First-principles data

r²SCAN predicts that Nb15SiB16 in No. 35 has an energy of formation of -0.7 eV per atom.
r²SCAN predicts that Fe5AlSi4 in No. 123 has an energy of formation of -0.3 eV per atom.
r2SCAN+rVV10 gives CdIn4As4Se in R3m an energy of formation of -0.4 eV per atom.
r²SCAN predicts that CuCd2GaTe4 in No. 31 has an energy of formation of -0.4 eV per atom.
r²SCAN gives LiRu15B24 in P3m1 an energy of formation of -0.3 eV per atom.
r²SCAN predicts that DyZnAl in No. 194 has an energy of formation of -0.5 eV per atom.
r2SCAN+rVV10 predicts that 4Hb-tantalum disulfide in No. 194 has an energy of formation of -1.2 eV per atom. In the lab, TaS2 (phase not stated) shows a formation enthalpy of -84.6 kcal/mol (298 K).
r²SCAN gives Lu3CoC4 in No. 71 an energy of formation of -0.4 eV per atom.